DFT results

Task: estimate the LAK result for Nb$_4$CuSi (P4/mcc) (r2SCAN structure).
Answer: (ρ₀λ)_a, constant mean free path 18.7 ×10⁻¹⁶ Ω m², (ρ₀λ)_c, constant mean free path 9.02 ×10⁻¹⁶ Ω m² and ρ$_{0λ}$ from the directionally averaged conductivity in the constant-mean-free-path approximation 13.8 ×10⁻¹⁶ Ω m²

Q: What does r2SCAN + spin-orbit coupling give for LaRhSi (P2$_1$3) (r2SCAN structure)?
A: The resistivity–mean free path product, constant-λ approximation is 38.1 ×10⁻¹⁶ Ω m².

Q: What does r2SCAN + spin-orbit coupling give for CsCu$_4$S$_3$ (P4/mmm) (r2SCAN structure)?
A: The (ρ₀λ)_a, constant mean free path is 21.8 ×10⁻¹⁶ Ω m², the (ρ₀λ)_c, constant mean free path is 232 ×10⁻¹⁶ Ω m² and the ρ$_{0λ}$ from the directionally averaged conductivity in the constant-mean-free-path approximation is 31.2 ×10⁻¹⁶ Ω m².

Task: estimate the DFT-r2SCAN result for Mo$_2$IrB$_2$ (Pnnm) (r2SCAN structure, axes c < a < b).
Answer: (ρ₀λ)_a, constant mean free path 18.8 ×10⁻¹⁶ Ω m², ρλ along the b axis at constant λ 11.4 ×10⁻¹⁶ Ω m², (ρ₀λ)_c, constant mean free path 16.9 ×10⁻¹⁶ Ω m² and ρ$_{0λ}$ from the directionally averaged conductivity in the constant-mean-free-path approximation 15.0 ×10⁻¹⁶ Ω m²

Q: What does r2SCAN + spin-orbit coupling give for LuNi$_4$Sn (F$\bar{4}$3m) (r2SCAN structure)?
A: The resistivity–mean free path product, constant-λ approximation is 15.9 ×10⁻¹⁶ Ω m².

Task: estimate the DFT-HSE06 result for YMgAg (P$\bar{6}$2m) (r2SCAN structure).
Answer: (ρ₀λ)_a, constant mean free path 20.7 ×10⁻¹⁶ Ω m², (ρ₀λ)_c, constant mean free path 8.75 ×10⁻¹⁶ Ω m² and ρ$_{0λ}$ from the directionally averaged conductivity in the constant-mean-free-path approximation 14.2 ×10⁻¹⁶ Ω m²

Task: estimate the TASK result for Heusler LiIrGa$_2$ (remark: not checked against measurements).
Answer: resistivity–mean free path product, constant-λ approximation 8.43 ×10⁻¹⁶ Ω m²

Q: What does LAK give for ZrNiGa (P-62m) (r2SCAN structure)?
A: The (ρ₀λ)_a, constant mean free path is 317 ×10⁻¹⁶ Ω m², the (ρ₀λ)_c, constant mean free path is 8.96 ×10⁻¹⁶ Ω m² and the ρ$_{0λ}$ from the directionally averaged conductivity in the constant-mean-free-path approximation is 25.5 ×10⁻¹⁶ Ω m².

Q: What does r2SCAN + spin-orbit coupling give for ZrTi$_2$Ga$_4$ (I4/mmm) (r2SCAN structure)?
A: The (ρ₀λ)_a, constant mean free path is 18.3 ×10⁻¹⁶ Ω m², the (ρ₀λ)_c, constant mean free path is 8.77 ×10⁻¹⁶ Ω m² and the ρ$_{0λ}$ from the directionally averaged conductivity in the constant-mean-free-path approximation is 13.4 ×10⁻¹⁶ Ω m².

Q: What does LAK give for KNb4O6 (P4/mmm) (r2SCAN structure)?
A: The (ρ₀λ)_a, constant mean free path is 21.6 ×10⁻¹⁶ Ω m², the (ρ₀λ)_c, constant mean free path is 20.8 ×10⁻¹⁶ Ω m² and the ρ$_{0λ}$ from the directionally averaged conductivity in the constant-mean-free-path approximation is 21.3 ×10⁻¹⁶ Ω m².

Task: estimate the DFT-PBEsol result for YPt$_2$Si$_2$ (I4/mmm) (r2SCAN structure).
Answer: (ρ₀λ)_a, constant mean free path 12.5 ×10⁻¹⁶ Ω m², (ρ₀λ)_c, constant mean free path 9.09 ×10⁻¹⁶ Ω m² and ρ$_{0λ}$ from the directionally averaged conductivity in the constant-mean-free-path approximation 11.1 ×10⁻¹⁶ Ω m²

Q: What does DFT-r2SCAN give for Heusler Ni2TiGa (Fm-3m) (r2SCAN structure) (remark: the lattice has imaginary phonons at 295 K in one or more functionals)?
A: The resistivity–mean free path product, constant-λ approximation is 9.71 ×10⁻¹⁶ Ω m².